r2SCAN gives zinc metasilicate (ZnSiO3) (Pnma, #62) (same cell size and shape as ZnGeO3) a harmonic mean of the directional hole effective masses of 1.946 m_0 and a median photon energy of the optical transitions of 11.13 eV.
LDA predicts that CH7F5N6O2S (P-1) (remark: doubtful) has a harmonic mean of the directional hole effective masses of 8.662 m_0.
mBEEF gives Mg4Sn3GeAs8 (P1, #1) (uniaxial [001] strain of -1%) a harmonic mean of the directional hole effective masses of 0.270 m_0.
GLLB-SC predicts that Ba2PbTiO6 (Fm-3m, #225) (biaxial ε_∥ = +2%, (001) plane) (remark: doubtful) has a harmonic mean of the directional hole effective masses of 1.531 m_0.
r2SCAN predicts that FrCrTe2 (R-3m) (remark: doubtful) has a harmonic mean of the directional hole effective masses of 0.419 m_0.
r2SCAN+D3(BJ) gives LaGeTe3 (P-31m, #162) a harmonic mean of the directional hole effective masses of 0.684 m_0.
WC predicts that Sr2BiTaO6 (Fm-3m, #225) has a harmonic mean of the directional hole effective masses of 0.350 m_0.
r2SCAN+D3(BJ) gives C6H8O4 (P1, #1) (at 4 GPa) (remark: doubtful) a harmonic mean of the directional hole effective masses of 4.289 m_0.
PBEsol gives NaPuCO5 (P6_3/mmc, #194) (remark: doubtful) a harmonic mean of the directional hole effective masses of 8.940 m_0.
PBEsol gives calcium ferrite-type CaAl2O4 (at 8 GPa) a harmonic mean of the directional hole effective masses of 1.283 m_0.
SCAN predicts that BeCd3TeS3 (Amm2) has a harmonic mean of the directional hole effective masses of 0.323 m_0 and a median photon energy of the optical transitions of 5.810 eV.
rVV10 predicts that C10H8I2N2Pt (C2/c, #15) (remark: doubtful) has a harmonic mean of the directional hole effective masses of 2.758 m_0.
r2SCAN-L gives carbon dioxide (CO2) (P4_2/mnm, #136) (remark: doubtful) a harmonic mean of the directional hole effective masses of 3.882 m_0.
r2SCAN gives Fr2NiF6 (Fm-3m, #225) (biaxial ε_∥ = +0.75%, (001) plane) a harmonic mean of the directional hole effective masses of 2.942 m_0.
LDA gives Ba3ZrTi2O9 (Pmm2, #25) (biaxial ε_∥ = +3%, (010) plane) (remark: doubtful) a harmonic mean of the directional hole effective masses of 1.348 m_0.
LDA predicts that C7H8N4Te (P21) (remark: doubtful) has a harmonic mean of the directional hole effective masses of 5.043 m_0.
r2SCAN predicts that Ga2STe2 (Imm2, #44) has a harmonic mean of the directional hole effective masses of 0.444 m_0, a Hill shear modulus of 18.66 GPa, an aggregate Young's modulus Y (VRH) of 45.35 GPa, an isotropic Poisson ratio (VRH) of 0.215 and a longitudinal sound velocity v_l (polycrystalline) of 3.255 km s⁻¹.
rVV10 predicts that C14H8O2 (P2_1/c, #14) (at 1 GPa) (remark: doubtful) has a harmonic mean of the directional hole effective masses of 4.487 m_0.
r2SCAN gives BaCa3S4 (P4/mmm, #123) (remark: doubtful) a harmonic mean of the directional hole effective masses of 0.536 m_0.
TASK gives silicon dioxide (SiO2) (P6_322, #182) (uniaxial [11-20] strain of -2.4%) (remark: doubtful: the cells may differ in a second way, such as a distortion that only some of them made, so their differences needn't come from the stated change) a harmonic mean of the directional hole effective masses of 1.923 m_0.
PBEsol+D3(BJ) predicts that SiCl4 (I-43m) has a harmonic mean of the directional hole effective masses of 2.952 m_0.
MS1 predicts that Li4LuSc3Te8 (C2/m) has a harmonic mean of the directional hole effective masses of 0.273 m_0.
r2SCAN gives Bi2SiN2O2 (P-3m1) a harmonic mean of the directional hole effective masses of 1.189 m_0 and a median photon energy of the optical transitions of 4.982 eV.
HSE06+D3(BJ) gives C4H16Cl6N2Pt (Immm, #71) (-2.4% strain along [100], no Poisson relaxation) (remark: doubtful) a harmonic mean of the directional hole effective masses of 5.499 m_0.